Simulation summary

an O dangling bond (backed by one Si) with added H near the interface of SiO2 on Si(001) (model 3), 5.4 Å into the amorphous SiO2 from interface 1
functional: HISS
remark: one site in one model; shallow levels aren't counted; a lower structure may be missing
stable charge state throughout the Si band gap: 0.00 e